Calculated properties

a stack of amorphous Al2O3 between Ru(0001) electrodes, interface 2 by HSE (remark: one small model of the interface; run without spin; this method failed its lab check) → electron Schottky barrier height at the metal/oxide interface 2.00 eV
Mo(NH)F5* dissociation to MoF5* + NH* on β-Mo2N(001) (Mo/N termination) by RPBE//rev-vdW-DF2 (remark: this method puts whole depositions too far uphill) → ΔE of reaction with adsorbates at infinite separation -1.68 eV
amorphous-phase Ga2O3, Ga atom (bonded to 4 O; 3.79 Å from the defect) at an O vacancy holding two H (charge 0; as two H on metals; the missing O was bonded to 3 Ga; nearest metals Ga at 1.8 Å, Ga at 1.8 Å, Ga at 2.5 Å, Ga at 3.1 Å and Ga at 3.5 Å) by r²SCAN (remark: such values missed their lab check; a learned potential made the glass; the sign means little, as η is near 1) → C_Q (e²qQ/h) of ⁷¹Ga -12.3 MHz, η (EFG) 0.98
gas-phase ion-pair formation e⁻ + WOCl4(NHMe2) → WCl4(NHMe2)⁺ + O⁻ + e⁻ by r2SCAN-D4//ωB97X-D3(BJ) (remark: not checked against measurements) → thermochemical threshold at 0 K 11.80 eV